DFT results

| Formula | Case | Method | Remark | Result |
|---|---|---|---|---|
| methyl-terminated amorphous SiO2 with residual OH (2.8 Si-CH3 and 1.4 OH per nm²), a model of SiOCH | bis(cyclopentadienyl)cobalt adsorbed on a full inhibitor layer of bis(dimethylamino)dimethylsilane (bound by SiMe2(NMe2)2 + H* → SiC4H12N* + C2H7N; 0.7 per nm²), cell footprint 1.45 nm² | r2SCAN+rVV10 | one patch of a glass that a learned potential made; the slab may have a lower form | minimum H(molecule)–O(surface) distance 2.49 Å; vertical distance of the precursor's Co above the undisturbed layer's highest heavy atom 0.2 Å; sum of the Bader net atomic charges over the adsorbed molecule 0.01 e |
| a-Al2O3 slab with 7.2 surface OH per nm² | H2 adsorbed on a full inhibitor layer of ethanol (bound by EtOH + OH* → C2H5O* + H2O; 5.4 per nm²), cell footprint 1.11 nm² | r2SCAN+rVV10 | one patch of a glass that a learned potential made; the reference surface relaxed to a lower form; the slab has a lower form | minimum H(molecule)–O(surface) distance 2.49 Å; sum of the Bader net atomic charges over the adsorbed molecule 0.00 e |
| amorphous WO3, OH coverage 4.1 nm⁻² (native WOx model) | (1-ethyl-1,4-cyclohexadiene)(ethylbenzene)ruthenium adsorbed, cell footprint 1.46 nm² | r2SCAN+rVV10 | an electron probably moves on adsorption; crowded by its periodic images; may be too low, as electrons probably enter the slab's coarsely sampled conduction band; one patch of a glass that a learned potential made; the adsorbed molecule is an ion | minimum H(molecule)–O(surface) distance 2.15 Å; sum of the Bader net atomic charges over the adsorbed molecule 0.64 e |
| amorphous HfO2 with 6.7 OH per nm², carrying the product of Ru(dmbd)(CO)3 → Ru(dmbd)(CO)2* + CO | H2 adsorbed, 1.19 nm² cell | r2SCAN+rVV10 | one patch of a glass that a learned potential made; the precursor's own reaction is doubtful | minimum H(molecule)–O(surface) distance 2.73 Å; sum of the Bader net atomic charges over the adsorbed molecule 0.00 e |